Calculated properties

C$_{18}$H$_{10}$F$_2$N$_2$O$_4$ (P$\bar{1}$, triclinic) by r2SCAN-L → density of states within about 0.4 eV of the Fermi level 0.092 states/eV per atom
Co9CuSn2 (P-3m1) by DFT-PBEsol → density of states within about 0.4 eV of the Fermi level 1.284 states/eV per atom, spin polarisation near the Fermi level -67.14 %, largest spin moment on one atom 1.783 μB
CoRh6Pd (P4/mmm) by DFT (r2SCAN) → density of states within about 0.4 eV of the Fermi level 1.336 states/eV per atom, spin polarisation near the Fermi level -1.27 %, largest spin moment on one atom 2.228 μB
Ir$_2$CoPdSi$_2$ (P3m1, trigonal), -2% biaxial strain in the (0001) plane by SOGGA → density of states within about 0.4 eV of the Fermi level 0.628 states/eV per atom, spin polarisation near the Fermi level -26.15 %, largest spin moment on one atom 1.114 μB, energy relative to the unstrained cell 14.32 meV/atom, mean in-plane stress, positive in tension -8.828 GPa
NbMoRu$_2$Co$_2$ (Cm, monoclinic), -1.5% biaxial strain in the (001) plane by DFT (LDA) → density of states within about 0.4 eV of the Fermi level 1.068 states/eV per atom
Ir$_{12}$Co$_2$Ni (I4/m, tetragonal), +0.8% biaxial strain in the (001) plane by DFT (r2SCAN) → density of states within about 0.4 eV of the Fermi level 0.951 states/eV per atom, spin polarisation near the Fermi level -10.08 %, largest spin moment on one atom 2.000 μB
In$_6$N$_2$P$_3$Sb (Pm, monoclinic), +1% biaxial strain in the (010) plane by DFT (r2SCAN) → density of states within about 0.4 eV of the Fermi level 0.094 states/eV per atom, energy relative to the unstrained cell 1.627 meV/atom, mean in-plane stress, positive in tension 1.289 GPa
CdO (Fm$\bar{3}$m, cubic) by rev-vdW-DF2 → density of states within about 0.4 eV of the Fermi level 0.327 states/eV per atom, shear modulus (Hill average) 48.30 GPa, Young's modulus (Hill average) 129.6 GPa, longitudinal speed of sound in a polycrystal 5.013 km/s, transverse speed of sound in a polycrystal 2.458 km/s, elastic Debye temperature 346.6 K; vs experiment: Debye temperature = 255 K (NaCl structure, diffraction, divalent-ion scattering factors, X-ray Debye-Waller factors)
Ru4PtNi (Pm) by DFT-PBEsol → density of states within about 0.4 eV of the Fermi level 1.162 states/eV per atom
TaTiIr$_{10}$ (Pmmm, orthorhombic), +2% biaxial strain in the (001) plane, other dimensions held by DFT (r2SCAN) → density of states within about 0.4 eV of the Fermi level 0.758 states/eV per atom, energy relative to the unstrained cell 26.61 meV/atom, mean in-plane stress, positive in tension 14.04 GPa
HfNbSnS6 (P312) by r2SCAN+D3(BJ) → density of states within about 0.4 eV of the Fermi level 0.234 states/eV per atom
Ti$_2$Re$_2$S$_7$Te (Pm, monoclinic), on the lattice of W2Re2S7Te by r2SCAN+D3(BJ) → density of states within about 0.4 eV of the Fermi level 0.313 states/eV per atom, shear modulus (Hill average) 31.86 GPa, Young's modulus (Hill average) 79.76 GPa, Poisson's ratio (Hill average) 0.252